Task: estimate the r2SCAN ΔSCF on r2SCAN+rVV10 geometries result for a surface Ru atom (bonded to 9 Ru, and to Si of the adsorbate; 1.2 Å below the adsorbate-free surface's top heavy atom) beside intact adsorbed SiF2 on Ru(0001) surface with a 1/4 ML p(2×2) oxygen adlayer in hcp hollow sites (coverage 0.99 per nm²) (remark: its lab check passed, but had no case like this; a bond of the surface opens).
Answer: Ru 3d5/2 core-level binding energy (CLBE, Fermi-level reference, aligned to one measured peak) 279.72 eV, Ru 3d5/2 binding energy shift relative to the substrate peak -0.27 eV, initial-state term of ΔEB(Ru 3d5/2) relative to the substrate line -0.33 eV and final-state (screening) contribution to the Ru 3d5/2 binding energy shift from the substrate line 0.06 eV